{"compound": "Rb2Sr(O2)2", "space_group": "Ibam", "method": "DFT (r2SCAN)", "ρ [g/cc]": 3.57, "decomposition energy (negative if stable) [meV per atom]": 103, "atomisation energy per atom [eV/atom]": 3.56}